Task: estimate the hybrid DFT (HSE06) result for orthorhombic MnFeGe (space group Pmmn) (remark: doubtful: it includes the strain energy of another functional's geometry).
Answer: ΔE$_{f}$ 0.02 eV/atom